When FeZn2Cu (P4/mmm, #123) is calculated with HSE, the net magnetic moment μ is 0.7 μB/atom.

When ordered Sn0.25Si0.375Ge0.375 (Pm, #6) is calculated with SevenNet-0 (machine-learned potential), the lowest zone-center optical phonon frequency (negative if imaginary) is 51.74 cm-1.